Computed values

Within r2SCAN and HSE06, CuFeS2 (I-42d) (remark: signs depend on the cell's orientation) is found to have a piezoelectric modulus e14 of -0.03 C/m2 and a piezoelectric modulus e36 of 0.09 C/m2.